Task: estimate the LDA result for a (1 1 0) slab of TiWN [I4<sub>1</sub>md, no. 109] (6.0 Å thick film).
Answer: work function φ 3.93 eV

Q: What does vdW-DF3-opt2 give for a (1 0 1) slab of VMo<sub>4</sub>Si<sub>3</sub> [I4/mcm, no. 140] (10.7 Å thick film)?
A: The work function φ is 4.65 eV.

Q: What does GGA-PBEsol give for a (0 0 1) slab of MnP-type NiGe (5.7 Å thick film)?
A: The work function φ is 4.38 eV.

Q: What does HSE give for a (0 0 1) slab of Pt<sub>4</sub>Sn [Imma, no. 74] (22.0 Å thick film)?
A: The work function φ is 4.92 eV.

Task: estimate the r2SCAN+SOC result for a (11-20) slab of Ru<sub>3</sub>PtAl<sub>4</sub> [R-3m, no. 166] (4.2 Å thick film).
Answer: work function φ 4.79 eV

Q: What does TASK give for a (11-20) film of YCuP (thickness t ≈ 8 Å (ordered-cell indices), Au substitution at the outermost Cu sites)?
A: The work function φ is 4.30 eV.

Q: What does GGA-PBEsol give for a neutral Mo monovacancy (VMo) (next to 3 Se and 3 Te) in a sheet of ZrMo<sub>2</sub>Se<sub>4</sub>Te<sub>2</sub> (periodic cell with 27 atoms) (remark: doubtful)?
A: The work function φ is 4.88 eV.

Q: What does r²SCAN give for the (10-10) surface of CaAgBi [P63mc] (12.5 Å film)?
A: The work function φ is 4.17 eV.

Task: estimate the HSE result for a (1 1 0) slab of Sc<sub>3</sub>RuAg<sub>2</sub> [P4/mmm, no. 123] (4.6 Å thick film).
Answer: work function φ 3.47 eV

Task: estimate the HSE03 result for a (1 1 0) slab of VSnO<sub>4</sub> [I4<sub>1</sub>md, no. 109] (13.9 Å thick film).
Answer: work function φ 6.38 eV

Q: What does r²SCAN give for a (1 0 0) slab of Nb<sub>5</sub>V [C2/m, no. 12] (19.4 Å thick film)?
A: The work function φ is 3.68 eV.

Q: What does GGA-PBEsol give for a (1 1 0) slab of RuSn<sub>4</sub> [Ccce, no. 68] (10.9 Å thick film)?
A: The work function φ is 4.34 eV.

Q: What does r2SCAN+SOC give for a (0 0 1) slab of SrCaInN [Cmcm, no. 63] (9.9 Å thick film)?
A: The work function φ is 3.18 eV.

Q: What does r²SCAN give for a (1 1 0) slab of IrCo<sub>2</sub>Al [P4/mmm, no. 123] (5.5 Å thick film)?
A: The work function φ is 4.54 eV.

Task: estimate the r²SCAN result for a (100) film of Ca<sub>4</sub>Sb<sub>2</sub>N (thickness t ≈ 10 Å (ordered-cell indices), Zn substitution at the outermost Ca sites).
Answer: work function φ 3.03 eV

Task: estimate the GGA-PBEsol result for a (1 1 0) slab of WRu<sub>3</sub>CoSi<sub>5</sub> [P4mm, no. 99] (4.1 Å thick film).
Answer: work function φ 4.91 eV

Q: What does r²SCAN give for a (11-20) slab of ZrCuAl [P-6m2, no. 187] (6.3 Å thick film)?
A: The work function φ is 4.19 eV.

Q: What does r2SCAN+rVV10+SOC give for a (1 1 0) slab of Ru<sub>2</sub>PtCuAl<sub>2</sub> [P4/mmm, no. 123] (8.5 Å thick film)?
A: The work function φ is 4.88 eV.

Q: What does GGA-PBEsol give for a (1 0 0) slab of ZrHgS<sub>2</sub> [C2/c, no. 15] (12.4 Å thick film)?
A: The work function φ is 4.96 eV.

Q: What does GGA-PBEsol give for a (10-11) slab of Rh<sub>3</sub>Al<sub>4</sub> [R-3m, no. 166] (10.7 Å thick film)?
A: The work function φ is 4.21 eV.

Q: What does SCAN+rVV10 give for a (1 0 0) slab of ZrTiTe<sub>3</sub> [P2<sub>1</sub>/m, no. 11] (13.5 Å thick film)?
A: The work function φ is 5.00 eV.

Task: estimate the MS-PBEl result for a (0 0 1) slab of UTcC<sub>2</sub> [Pnma, no. 62] (5.5 Å thick film).
Answer: work function φ 4.60 eV

Task: estimate the WC result for the (10-10) surface of Ti2Co3Ga [P-3m1] (10.6 Å film) (remark: doubtful).
Answer: work function φ 3.82 eV

Q: What does r2SCAN+rVV10 give for a (11-20) slab of BaNiCu<sub>2</sub> [R-3m, no. 166] (6.2 Å thick film)?
A: The work function φ is 3.14 eV.